Relaxed structures from a DFT study of Au on Al's site at the Al core of the 90° Shockley partial in AlSb (F-43m)

They can include metastable forms and reference structures, such as a clean host or a free molecule. Learned potentials proposed many of the starting structures, and made any amorphous part.

The defect in the dipole's cell (Al287AuSb288, charge +2), relaxed in r2SCAN:
576
Lattice="21.3824 -21.4636 0.0156 23.9224 21.4636 -0.0279 0 0 17.4789" pbc="T T T"
Sb 22.291 -18.332 0.016
Al 24.792 -17.43 0.023
Sb 24.663 -14.756 0.018
Sb 17.088 -14.747 0.018
Al 19.616 -13.848 0.019
Al 27.155 -13.834 0.026
Sb 11.964 -11.197 0.023
Sb 19.57 -11.165 0.019
Sb 27.109 -11.167 0.018
Al 14.496 -10.265 0.016
Al 22.097 -10.278 0.017
Al 29.613 -10.275 0.011
Sb 14.52 -7.562 0.009
Sb 22.122 -7.597 0.019
Sb 29.625 -7.608 0.014
Al 9.384 -6.708 0.007
Al 17.074 -6.685 0.022
Al 24.648 -6.702 0.016
Al 32.134 -6.736 0.031
Sb 32.193 -4.061 0.028
Sb 17.171 -3.997 0.035
Sb 24.765 -4.021 0.015
Al 4.182 -3.136 0.001
Al 19.744 -3.122 0.025
Al 27.293 -3.112 0.006
Al 1.263 0.46 0.009
Al 8.895 0.462 -0.004
Al 22.604 0.462 0.021
Sb 23 3.12 0.013
Sb 38.608 3.088 0.016
Al 25.547 4.034 0.009
Al 41.135 4.038 -0.005
Al 18.101 4.076 -0.009
Sb 33.331 6.639 0.038
Sb 18.189 6.736 0.009
Sb 25.68 6.708 0.008
Al 20.697 7.614 0.003
Al 28.221 7.591 0.012
Al 35.88 7.559 0.004
Sb 13.226 10.3 -0.009
Sb 20.728 10.283 0.01
Sb 28.267 10.272 0.004
Al 15.734 11.154 0.034
Al 23.233 11.185 -0.001
Al 30.802 11.156 0.016
Sb 30.779 13.844 -0.006
Sb 23.195 13.861 -0.006
Al 18.198 14.691 -0.005
Al 25.705 14.753 -0.012
Sb 25.592 17.431 -0.024
Al 20.563 18.323 -0.016
Sb 3.819 -0.465 0.057
Sb 20.037 -0.451 0.062
Al 14.879 0.729 0.126
Al 33.306 3.937 0.093
Sb 15.702 13.808 0.08
Al 34.718 -3.266 0.22
Sb 35.259 -0.658 0.738
Au 12.638 0.871 1.273
Sb 37.907 -0.657 1.933
Sb 13.222 -3.877 2.132
Sb 31.333 -0.497 2.132
Al 26.431 0.465 2.117
Sb 12.053 3.336 2.119
Sb 18.519 -18.32 2.196
Al 21.034 -17.418 2.2
Sb 28.413 -14.762 2.192
Sb 20.895 -14.745 2.199
Al 15.766 -13.896 2.202
Al 23.407 -13.854 2.198
Sb 15.755 -11.192 2.2
Sb 23.355 -11.179 2.196
Sb 30.845 -11.176 2.19
Al 10.694 -10.276 2.21
Al 18.293 -10.279 2.205
Al 25.865 -10.281 2.2
Al 33.356 -10.333 2.193
Sb 33.341 -7.69 2.196
Sb 10.696 -7.567 2.196
Sb 18.323 -7.584 2.213
Sb 25.884 -7.608 2.196
Al 20.868 -6.702 2.204
Al 28.393 -6.716 2.194
Al 13.226 -6.603 2.166
Sb 5.485 -4.029 2.192
Sb 20.983 -4.019 2.212
Sb 28.486 -4.04 2.188
Al 38.267 -3.298 2.195
Al 30.998 -3.171 2.208
Al 8.015 -3.13 2.197
Al 15.842 -3.079 2.182
Al 23.532 -3.117 2.194
Sb 7.744 -0.446 2.223
Sb 16.099 -0.391 2.248
Sb 23.856 -0.447 2.18
Al 5.128 0.459 2.202
Al 18.757 0.48 2.22
Al 42.832 0.479 2.153
Sb 4.681 3.115 2.185
Sb 19.23 3.124 2.195
Sb 26.819 3.124 2.178
Al 37.197 3.887 2.198
Al 7.162 4.032 2.159
Al 21.768 4.023 2.192
Al 29.406 3.991 2.185
Al 14.457 4.299 2.161
Sb 37.144 6.604 2.183
Sb 21.908 6.698 2.192
Sb 29.499 6.677 2.189
Sb 14.491 6.912 2.188
Al 32.059 7.542 2.232
Al 9.508 7.635 2.155
Al 24.428 7.606 2.19
Al 17.008 7.673 2.198
Sb 32.087 10.247 2.202
Sb 17 10.317 2.215
Sb 24.478 10.285 2.188
Al 19.498 11.192 2.196
Al 27.001 11.177 2.186
Sb 19.449 13.855 2.195
Sb 26.976 13.859 2.177
Al 21.942 14.756 2.182
Al 29.501 14.751 2.178
Sb 21.823 17.427 2.169
Al 24.313 18.334 2.163
Sb 23.983 21.008 2.168
Al 35.837 -6.841 2.309
Sb 34.542 3.034 2.328
Sb 35.798 -4.191 2.435
Al 33.786 0.458 2.66
Sb 11.926 -0.294 4.027
Al 38.928 0.459 4.236
Sb 27.565 -0.455 4.333
Sb 41.521 -0.454 4.275
Al 30.077 0.461 4.258
Sb 15.508 3.208 4.347
Al 41.131 4.029 4.344
Al 10.845 4.146 4.325
Sb 10.758 6.794 4.348
Sb 25.586 17.423 4.349
Al 20.566 18.343 4.347
Sb 22.304 -18.333 4.379
Al 24.804 -17.433 4.378
Sb 17.085 -14.758 4.379
Sb 24.66 -14.764 4.38
Al 19.614 -13.858 4.38
Al 27.159 -13.874 4.375
Sb 11.962 -11.208 4.391
Sb 19.573 -11.178 4.38
Sb 27.095 -11.207 4.379
Al 14.487 -10.25 4.374
Al 22.099 -10.287 4.38
Al 29.591 -10.317 4.373
Sb 29.577 -7.665 4.378
Sb 22.128 -7.608 4.378
Sb 14.497 -7.536 4.356
Al 32.096 -6.88 4.382
Al 9.413 -6.662 4.385
Al 24.649 -6.706 4.377
Al 17.051 -6.649 4.387
Sb 32.087 -4.248 4.37
Sb 39.499 -4.087 4.408
Sb 9.375 -3.955 4.38
Sb 24.763 -4.03 4.371
Sb 17.114 -3.946 4.392
Al 4.174 -3.146 4.376
Al 19.71 -3.105 4.381
Al 27.286 -3.127 4.367
Al 11.925 -3.004 4.35
Sb 3.866 -0.468 4.357
Sb 19.981 -0.43 4.412
Al 1.319 0.466 4.35
Al 9.01 0.543 4.357
Al 22.595 0.461 4.368
Al 14.875 0.6 4.415
Sb 23.004 3.118 4.368
Sb 30.66 3.089 4.396
Sb 38.584 3.115 4.363
Sb 8.407 3.157 4.359
Al 18.051 4.04 4.387
Al 25.554 4.025 4.36
Sb 33.324 6.628 4.445
Sb 18.166 6.711 4.388
Sb 25.687 6.704 4.368
Al 35.878 7.545 4.377
Al 20.68 7.596 4.379
Al 28.227 7.593 4.368
Al 13.241 7.695 4.384
Sb 13.22 10.335 4.387
Sb 20.72 10.268 4.377
Sb 28.276 10.28 4.368
Al 15.744 11.139 4.412
Al 23.226 11.176 4.375
Al 30.812 11.174 4.378
Sb 23.191 13.853 4.367
Sb 30.803 13.872 4.363
Al 18.2 14.71 4.39
Al 25.701 14.746 4.362
Al 33.292 3.925 4.514
Sb 15.723 13.783 4.454
Al 34.508 -3.293 4.612
Sb 33.998 -0.675 5.151
Sb 31.334 -0.666 6.313
Sb 18.339 -7.58 6.55
Al 13.232 -6.624 6.549
Sb 20.994 -4.019 6.545
Sb 13.251 -3.902 6.531
Al 30.949 -3.296 6.542
Sb 37.915 -0.503 6.472
Sb 7.684 -0.441 6.504
Sb 23.86 -0.449 6.535
Al 5.1 0.461 6.516
Al 26.403 0.48 6.528
Al 42.815 0.467 6.461
Al 11.907 0.653 6.465
Sb 4.675 3.12 6.541
Al 9.503 7.652 6.531
Sb 26.977 13.855 6.547
Al 29.501 14.744 6.549
Sb 21.827 17.437 6.535
Al 24.321 18.342 6.533
Sb 24.004 21.02 6.496
Sb 18.498 -18.331 6.557
Al 21.02 -17.43 6.56
Sb 20.884 -14.755 6.566
Sb 28.411 -14.751 6.56
Al 15.811 -13.85 6.565
Al 23.399 -13.866 6.565
Sb 15.777 -11.161 6.551
Sb 23.344 -11.191 6.566
Sb 30.843 -11.159 6.562
Al 10.695 -10.278 6.578
Al 18.312 -10.266 6.559
Al 25.853 -10.296 6.559
Al 33.349 -10.299 6.59
Sb 33.337 -7.654 6.595
Sb 10.696 -7.569 6.573
Sb 25.863 -7.625 6.563
Al 28.373 -6.753 6.563
Al 35.847 -6.83 6.648
Al 20.88 -6.699 6.556
Sb 28.434 -4.089 6.561
Sb 5.479 -4.035 6.564
Al 38.232 -3.182 6.57
Al 8.002 -3.126 6.558
Al 23.541 -3.118 6.551
Al 15.846 -3.022 6.59
Al 18.693 0.486 6.592
Sb 19.248 3.123 6.567
Sb 26.798 3.137 6.552
Sb 11.985 3.277 6.572
Al 7.151 4.044 6.551
Al 21.783 4.021 6.554
Al 29.368 4.022 6.553
Al 37.295 4.011 6.584
Al 14.48 4.165 6.587
Sb 21.917 6.7 6.561
Sb 29.486 6.701 6.561
Sb 37.205 6.693 6.56
Sb 14.462 6.805 6.566
Al 16.977 7.632 6.583
Al 24.439 7.602 6.555
Al 32.041 7.573 6.601
Sb 16.985 10.285 6.597
Sb 24.483 10.281 6.557
Sb 32.081 10.269 6.571
Al 19.49 11.162 6.564
Al 27.006 11.172 6.555
Sb 19.457 13.823 6.56
Al 21.941 14.76 6.55
Sb 35.813 -4.18 6.723
Sb 15.994 -0.32 6.709
Sb 34.75 3.087 6.703
Al 35.48 0.504 7.024
Al 39.177 0.449 8.603
Al 30.324 0.458 8.613
Sb 22.296 -18.337 8.74
Al 24.794 -17.437 8.743
Sb 24.663 -14.761 8.746
Al 27.152 -13.835 8.733
Sb 19.571 -11.165 8.75
Sb 27.106 -11.166 8.742
Al 14.5 -10.277 8.738
Al 22.098 -10.276 8.75
Al 29.607 -10.265 8.743
Sb 14.532 -7.578 8.708
Sb 22.121 -7.594 8.748
Al 17.08 -6.683 8.733
Al 24.647 -6.699 8.747
Sb 39.492 -4.113 8.728
Sb 17.188 -3.994 8.711
Sb 24.762 -4.017 8.742
Al 11.823 -3.152 8.695
Al 19.76 -3.117 8.731
Al 27.29 -3.11 8.738
Sb 11.174 -0.529 8.664
Sb 41.691 -0.459 8.683
Sb 3.923 -0.441 8.748
Sb 20.083 -0.449 8.691
Sb 27.719 -0.448 8.656
Al 1.331 0.461 8.719
Al 22.633 0.465 8.702
Sb 8.344 3.14 8.75
Sb 23.014 3.125 8.739
Sb 30.688 3.111 8.712
Al 25.556 4.036 8.739
Al 41.14 4.036 8.731
Sb 25.685 6.711 8.745
Sb 10.733 6.801 8.72
Al 28.224 7.591 8.75
Al 35.878 7.558 8.745
Sb 13.224 10.299 8.746
Sb 28.266 10.273 8.745
Al 23.245 11.199 8.742
Sb 30.772 13.84 8.742
Sb 23.205 13.875 8.737
Al 18.199 14.691 8.737
Al 25.716 14.766 8.734
Sb 25.606 17.445 8.722
Al 20.567 18.324 8.723
Sb 17.091 -14.75 8.752
Al 19.618 -13.848 8.754
Sb 11.964 -11.197 8.767
Sb 29.621 -7.6 8.751
Al 9.373 -6.716 8.762
Al 32.132 -6.733 8.771
Sb 32.192 -4.058 8.769
Sb 9.284 -4.034 8.766
Al 4.199 -3.123 8.756
Al 8.685 0.471 8.797
Sb 38.611 3.088 8.755
Sb 15.67 3.302 8.777
Al 33.303 3.937 8.832
Al 18.158 4.119 8.769
Al 10.77 4.159 8.765
Sb 33.33 6.639 8.779
Sb 18.221 6.769 8.765
Al 20.723 7.638 8.752
Al 13.235 7.657 8.755
Sb 20.741 10.302 8.754
Al 15.733 11.153 8.783
Al 30.8 11.153 8.759
Sb 15.703 13.808 8.824
Al 34.717 -3.266 8.96
Al 15.081 0.727 9.091
Sb 35.256 -0.658 9.481
Al 12.801 0.72 10.318
Sb 37.908 -0.655 10.671
Sb 13.348 -3.948 10.808
Al 26.43 0.467 10.846
Sb 18.526 -18.318 10.932
Al 21.043 -17.418 10.933
Sb 20.897 -14.744 10.934
Sb 28.382 -14.715 10.919
Al 15.77 -13.899 10.937
Al 23.41 -13.854 10.933
Sb 15.76 -11.197 10.928
Sb 23.353 -11.177 10.933
Sb 30.833 -11.149 10.926
Al 18.296 -10.276 10.936
Al 25.862 -10.28 10.931
Al 33.349 -10.322 10.937
Sb 33.339 -7.68 10.937
Sb 10.714 -7.551 10.943
Sb 18.325 -7.581 10.935
Sb 25.877 -7.604 10.932
Al 13.27 -6.65 10.879
Al 20.87 -6.697 10.934
Al 28.386 -6.709 10.93
Sb 5.506 -4.009 10.949
Sb 20.986 -4.012 10.932
Sb 28.476 -4.033 10.926
Al 38.267 -3.296 10.934
Al 30.99 -3.167 10.946
Al 15.974 -3.076 10.907
Al 23.534 -3.112 10.925
Sb 31.319 -0.493 10.871
Sb 23.857 -0.442 10.896
Al 42.858 0.482 10.88
Sb 4.63 3.112 10.924
Sb 19.313 3.129 10.942
Sb 26.823 3.127 10.914
Sb 11.968 3.212 10.899
Al 37.198 3.886 10.937
Al 21.819 4.039 10.937
Al 29.408 3.993 10.924
Al 7.076 4.091 10.901
Al 14.409 4.2 10.923
Sb 37.147 6.603 10.921
Sb 21.937 6.712 10.935
Sb 29.503 6.681 10.928
Sb 14.472 6.835 10.949
Al 16.985 7.644 10.948
Al 24.45 7.619 10.932
Al 9.479 7.668 10.895
Sb 24.491 10.297 10.93
Sb 32.094 10.254 10.943
Al 19.488 11.183 10.938
Al 27.012 11.19 10.929
Sb 19.447 13.849 10.935
Sb 26.988 13.872 10.922
Al 21.94 14.756 10.923
Al 29.512 14.77 10.929
Sb 21.825 17.43 10.909
Al 24.316 18.34 10.903
Sb 24.021 21.018 10.882
Al 10.699 -10.264 10.955
Al 8.029 -3.068 10.979
Sb 16.559 -0.453 10.968
Al 5.13 0.46 10.976
Al 19.043 0.458 10.95
Al 32.062 7.547 10.973
Sb 16.989 10.295 10.96
Al 35.837 -6.837 11.05
Sb 7.721 -0.387 11.116
Sb 34.54 3.034 11.067
Sb 35.798 -4.188 11.175
Al 33.776 0.46 11.398
Sb 12.861 -0.456 12.728
Al 12.168 -3.042 13.028
Sb 41.533 -0.45 13.002
Al 30.063 0.462 13.002
Al 38.937 0.462 12.97
Sb 22.29 -18.332 13.126
Al 24.788 -17.429 13.133
Sb 17.087 -14.752 13.12
Sb 24.651 -14.76 13.124
Al 19.618 -13.853 13.119
Al 27.144 -13.858 13.124
Sb 11.968 -11.21 13.13
Sb 19.571 -11.17 13.12
Sb 27.085 -11.193 13.12
Al 14.499 -10.267 13.11
Al 22.099 -10.281 13.119
Al 29.581 -10.302 13.113
Sb 29.57 -7.653 13.116
Sb 14.523 -7.564 13.088
Sb 22.12 -7.599 13.119
Al 32.09 -6.872 13.121
Al 17.073 -6.668 13.129
Al 24.644 -6.704 13.118
Al 9.46 -6.576 13.127
Sb 32.082 -4.241 13.108
Sb 39.499 -4.086 13.146
Sb 17.168 -3.974 13.14
Sb 24.752 -4.024 13.114
Sb 9.495 -3.838 13.123
Al 4.167 -3.135 13.121
Al 19.753 -3.108 13.128
Al 27.277 -3.123 13.11
Sb 3.847 -0.458 13.125
Sb 27.545 -0.449 13.08
Al 15.325 0.445 13.132
Al 1.308 0.467 13.099
Al 22.684 0.46 13.136
Sb 15.576 3.131 13.065
Sb 23.04 3.125 13.119
Sb 30.656 3.09 13.137
Sb 38.59 3.117 13.1
Sb 8.264 3.259 13.103
Al 18.073 4.035 13.109
Al 25.578 4.035 13.107
Al 41.137 4.033 13.083
Al 10.736 4.172 13.074
Sb 18.184 6.705 13.125
Sb 25.706 6.716 13.111
Sb 10.732 6.818 13.064
Al 35.879 7.543 13.115
Al 20.691 7.6 13.116
Al 28.243 7.609 13.109
Al 13.222 7.693 13.115
Sb 13.216 10.333 13.122
Sb 20.724 10.27 13.116
Sb 28.296 10.299 13.108
Al 23.228 11.18 13.114
Al 30.833 11.206 13.117
Sb 23.191 13.855 13.107
Sb 30.846 13.914 13.104
Al 18.198 14.71 13.129
Al 25.7 14.75 13.103
Sb 25.583 17.426 13.091
Al 20.566 18.345 13.085
Sb 20.122 -0.444 13.198
Sb 33.325 6.628 13.185
Al 15.739 11.138 13.15
Sb 15.722 13.783 13.193
Al 33.289 3.924 13.253
Al 34.505 -3.29 13.351
Al 8.879 0.672 13.369
Sb 33.991 -0.672 13.89
Al 11.242 0.695 14.438
Sb 31.329 -0.665 15.053
Sb 37.918 -0.501 15.205
Al 42.803 0.468 15.201
Sb 11.928 3.186 15.21
Al 14.398 4.102 15.222
Sb 23.983 21.018 15.239
Sb 18.494 -18.328 15.302
Al 21.016 -17.426 15.309
Sb 20.882 -14.751 15.31
Sb 28.391 -14.715 15.323
Al 23.398 -13.862 15.312
Al 15.812 -13.845 15.309
Sb 15.776 -11.155 15.304
Sb 23.342 -11.186 15.309
Sb 30.838 -11.147 15.297
Al 10.7 -10.271 15.311
Al 18.313 -10.265 15.308
Al 25.852 -10.295 15.309
Al 33.345 -10.292 15.321
Sb 10.714 -7.56 15.302
Sb 18.337 -7.579 15.311
Sb 25.86 -7.624 15.307
Sb 33.336 -7.648 15.33
Al 28.371 -6.753 15.308
Al 13.268 -6.66 15.287
Al 20.88 -6.698 15.31
Sb 28.43 -4.088 15.303
Sb 5.489 -4.036 15.291
Sb 13.332 -3.962 15.277
Sb 20.994 -4.018 15.314
Al 30.945 -3.295 15.284
Al 38.232 -3.18 15.307
Al 8.005 -3.089 15.281
Al 15.913 -3.062 15.343
Al 23.542 -3.118 15.308
Sb 23.869 -0.45 15.334
Al 4.996 0.457 15.348
Al 26.409 0.481 15.297
Sb 4.648 3.126 15.307
Sb 19.269 3.119 15.298
Sb 26.803 3.139 15.305
Al 21.796 4.024 15.296
Al 29.371 4.025 15.299
Al 37.297 4.011 15.322
Al 7.111 4.091 15.321
Sb 21.924 6.7 15.299
Sb 29.49 6.704 15.304
Sb 37.207 6.693 15.298
Sb 14.445 6.758 15.272
Al 16.954 7.61 15.302
Al 24.443 7.604 15.294
Al 32.044 7.578 15.341
Al 9.492 7.665 15.259
Sb 16.976 10.267 15.331
Sb 24.486 10.282 15.295
Sb 32.087 10.274 15.309
Al 19.48 11.152 15.301
Al 27.009 11.173 15.292
Sb 19.451 13.815 15.298
Sb 26.98 13.854 15.284
Al 29.503 14.748 15.28
Al 21.934 14.754 15.289
Sb 21.817 17.431 15.274
Al 24.308 18.34 15.271
Al 35.846 -6.826 15.385
Sb 7.515 -0.445 15.378
Al 18.815 0.469 15.371
Sb 34.752 3.088 15.441
Sb 35.813 -4.176 15.46
Sb 16.197 -0.379 15.49
Al 35.482 0.505 15.758
Sb 11.432 -0.521 16.89
Al 39.172 0.449 17.343
Al 11.848 -3.132 17.374
Sb 27.731 -0.451 17.411
Sb 41.684 -0.46 17.425
Al 30.333 0.457 17.359
Al 10.805 4.155 17.414
Sb 10.737 6.8 17.433
Sb 39.489 -4.114 17.466
Sb 9.304 -4.022 17.468
Sb 8.388 3.118 17.461
Sb 30.692 3.11 17.455
Sb 15.572 3.296 17.459
Al 13.235 7.659 17.454
